CrCo2Ga Heusler alloy
functional: PBEsol+DMFT
largest paramagnetic-state d-shell local moment at long times: 2.336 μ_B
maximum instantaneous local moment of a d shell: 2.895 μ_B

rhombohedral Ni3Se2(0001) surface (R32, rhombohedral), t_film = 4.7 Å
functional: HSE06
remark: doubtful: it includes the strain energy of another functional's geometry
γ_surf: 1.2 J/m²

LiCrS2 (C2/m, monoclinic), neutral Cr antisite on the Li site (CrLi), 32-atom supercell
functional: PBEsol+DMFT
largest paramagnetic-state d-shell local moment at long times: 4.383 μ_B
maximum instantaneous local moment of a d shell: 4.458 μ_B

La4N2O(11-20) surface (R-3m, rhombohedral), t_film = 9.1 Å
functional: HSE06
remark: doubtful: it includes the strain energy of another functional's geometry
γ_surf: 0.9 J/m²

SrRh6Ge3Si (P-6m2, hexagonal), neutral Si self-interstitial (Si_i), 33-atom supercell
functional: revTPSS
density of states N(E) averaged over approximately EF ± 0.4 eV: 0.379 states/eV per atom

NaLiTe(010) surface (Pnma, orthorhombic), t_film = 6.8 Å
functional: rSCAN
remark: doubtful: it includes the strain energy of another functional's geometry
γ_surf: 0.4 J/m²

scheelite-type YVO4, Y-site Sn (Sn_Y), 1 of 4 replaced
functional: LDA
calculated largest energy gap near the Fermi level: 1.741 eV
calculated E_LUMO − E_HOMO: 0.000 eV
experiment: undoped YVO4 (I41/amd): optical gap 4.0 eV (approximate absorption edge)

Mg5ZnO6 (P-4m2, tetragonal)
functional: r2SCAN
calculated minimum direct band gap: 2.872 eV

CaCu3S3 (R-3, rhombohedral), neutral S self-interstitial (S_i), 28-atom host supercell, chemical potentials taken from the elemental phases
functional: HSE06
remark: doubtful: it includes the strain energy of another functional's geometry
defect formation energy: 1.3 eV

PdRhSe3(10-10) surface (R-3, rhombohedral), t_film = 5.5 Å
functional: r2SCAN
mean nearest-neighbour (NN) spacing: 2.396 Å
extent of the slab's atomic coordinates along the surface normal: 3.905 Å
shortest interatomic contact: 2.320 Å

TiTaCu2Ge4 (P4mm, tetragonal), neutral missing Ge atom (VGe) (next to 4 Ge, 2 Ta and 2 Ti), 32-atom host supercell, chemical potentials taken from the elemental phases
functional: AM05
remark: doubtful: it includes the strain energy of another functional's geometry
defect formation energy: 1.5 eV

H3CdSI3 (P1, triclinic), two-dimensional crystal, 4L
functional: rVV10
remark: doubtful
EA: 3.5 eV

BiGaO3(010) surface (Pmc21, orthorhombic), t_film = 17.6 Å
functional: HISS
calculated minimum direct band gap: 3.359 eV

CoNi5(11-20) surface (P-6m2, hexagonal), t_film = 4.9 Å
functional: PBEsol
calculated energy gap: 0.0 eV

NbGe2 (P3212, trigonal), Ge-site Pt (PtGe), 1 of 18 replaced
functional: r2SCAN
energy of substitution: 0.1 eV

Ta2VMn2Co (Cmcm, orthorhombic)
functional: PBEsol+DMFT
calculated energy gap: 0.0 eV